r²SCAN+rVV10 with HSE06 band edges predicts that Pm-3m MgAu(110) on R-3c InF3(0001) (remark: this method failed a lab check: a barrier's change between two metals on one substrate) has an electron barrier of 0.140 eV and a hole barrier of 6.30 eV.
r²SCAN+rVV10 with HSE06 band edges gives Fm-3m Au(111) on I4/mcm KInTe2(100) (remark: this method failed a lab check: a barrier's change between two metals on one substrate) an electron barrier of 0.287 eV and a hole barrier of 1.32 eV.
r²SCAN+rVV10 with HSE06 band edges predicts that Bi(0001) deposited on SnO2(110) has an electron barrier of -0.474 eV.
r²SCAN+rVV10 with HSE06 band edges predicts that TiN(001) deposited on tetragonal zirconia-structured HfO2(001) has an electron barrier of 1.19 eV. As measured, TiN on HfO2 has a Schottky barrier for electrons of 2.55 eV (film, thick HfO2 on thin SiO2, zero-field extrapolation, internal photoemission).
r²SCAN+rVV10 with HSE06 band edges gives Fm-3m Pt(100) on I4/mmm BaO2(110), fit 3 (remark: this method failed a lab check: a barrier's change between two metals on one substrate) an electron barrier of 1.13 eV and a hole barrier of 2.73 eV.
r²SCAN+rVV10 with HSE06 band edges gives ScRh3(111)/TiO2(101) (P4_2/mnm) (remark: this method failed a lab check: a barrier's change between two metals on one substrate) an electron barrier of 0.536 eV and a hole barrier of 2.84 eV.
r²SCAN+rVV10 with HSE06 band edges predicts that LaGa2(10-12)/AgAlSe2(101) (remark: this method failed a lab check: a barrier's change between two metals on one substrate) has an electron barrier of 0.451 eV and a hole barrier of 1.86 eV.
r²SCAN+rVV10 with HSE06 band edges predicts that R-3m PdCoO2(01-12) on F-43m BN(110) (remark: this method failed a lab check: a barrier's change between two metals on one substrate) has an electron barrier of 3.44 eV and a hole barrier of 2.35 eV.